largely disordered HfRu/ZrO2 interface, interfacial oxygen 2 nm⁻² / r2SCAN (remark: a learned potential made the glass; this method failed its lab check) / eWF: 3.808 eV